Calculated properties

## calcium diazenide (I4/mmm, No. 139), C substitutional on N, 1 in 16
DFT (LDA) results
remark: doubtful: it includes the strain energy of another functional's geometry
substitutional energy: 0.8 eV